Computed values

| crystal | case | functional | remark | total electron ionization cross section at 70 eV [Å²] | total electron ionization cross section at 100 eV [Å²] | total electron ionization cross section at 200 eV [Å²] | total electron ionization cross section at 500 eV [Å²] | total electron ionization cross section at 1000 eV [Å²] |
|---|---|---|---|---|---|---|---|---|
| gaseous Zr(NMe2)2(OH)2 | name: bis(dimethylamido)dihydroxozirconium | binary-encounter-Bethe (BEB) theory on G0W0 levels//ωB97X-D3(BJ) | not checked against measurements | 26.8 | 26.3 | 21.1 | 12.5 | 7.62 |